DFT results

* S6 Sn3 Te2 Ti1 in P3m1: rVV10 calculated energy band gap 0.0 eV
* rock-salt YSe: N12 calculated energy band gap 0.0 eV [experiment: band gap = 0 eV (a metal, no gap)]
* Ruddlesden-Popper Ba₂SnO₄ in I4/mmm: evGW@r2SCAN calculated energy band gap 5.1 eV
* ZrTiP2O in C2/m: HISS+SOC calculated energy band gap 0.0 eV